| crystal | case | theory | remark | result |
|---|---|---|---|---|
| the reaction C6H6* → cyclo[CCHCHCHCHCH]* + H* on Si-terminated tetragonal MoSi2(112) precovered with 16.9 Si per nm² | 1.24 nm² cell | harmonic transition-state theory on rev-vdW-DF2 | this method missed its lab check on clean surfaces' barriers; the surface itself rearranges; the layer rearranges into a lower form than its reference; the layer has a lower arrangement that the search missed; counts from the reactant's rearranged layer; the top may be too high, as its layer is in a higher form than the reactant's | decadic logarithm of the forward rate coefficient in s⁻¹ at 200 °C -1.3; decadic logarithm of the forward rate coefficient in s⁻¹ at 300 °C 1.1; decadic logarithm of the forward rate coefficient in s⁻¹ at 400 °C 2.7; log10 k$_{b}$ (s⁻¹ per site, unit coverages) at 300 °C -6.8 |
| rutile-structured TiO$_{2}$ with 1 aluminum substituted for titanium and 1 interstitially incorporated hydrogen per 8 formula units | lowest arrangement found, (110) film clamped to the lattice of SnO2, space group P1, the ideal rutile cell's axes a ≤ b, single domain at 0 K and fixed strain | r²SCAN+rVV10 with PBEsol's Born charges and ε∞ | this method missed its lab check; the cell is polar, so this may be a frozen ferroelectric's response; undoped rutile TiO2 comes out much too soft | isotropic average of the static dielectric tensor 54.9; static k value in the film thickness direction 54.1; ε$_{s}$ along a 60.7; static relative permittivity along the b axis 52.0; static dielectric constant along c 52.0 |
| substitutional zirconium at the Hf site in the 180° polarization domain wall lying on (010) in Pca2_1 Hf$_{0.5}$Zr$_{0.5}$O$_{2}$ | with the tetragonal pattern kept and the polar layers in register, cations ordered in planes that alternate along c, at +1% biaxial strain across the polar axis, charge 0, defect at (0, 0, 0) of the non-polar parent's cell, one defect per 53 Å² of wall, wall moving with oxygen staying in its cation tetrahedron | r²SCAN+rVV10 | not checked against measurements | energy barrier for the domain wall to step through the defect in the easier direction 0.135 eV; energy barrier for the DW to step through the point defect, hard direction of motion 0.163 eV; E$_{a}$ for domain-wall motion past the defect (overall, easy direction) 0.207 eV; highest overall energy barrier for domain-wall motion past the defect in the harder direction 0.210 eV; ΔE‡ for motion of the undefected domain wall, same area of wall 0.187 eV |
| S–Pd pair (neutral atoms, isolated) | lowest electronic state found, head-on collision, by centre-of-mass energy | scalar-relativistic ωB97M-V | not checked against measurements | closest-approach distance at 1000 eV 0.551 angstrom; closest-approach distance at 3000 eV 0.377 angstrom |